1. Al2PAs [P3m1], Cd substituting for Al (site 4 of 6), 1 in 24: DFT (LDA) (remark: doubtful: the moment doesn't fit the electron count, so bands are partly filled on this k-mesh) calculated maximum gap around the Fermi energy 1.102 eV, calculated energy separation between the highest filled and lowest empty states 0.000 eV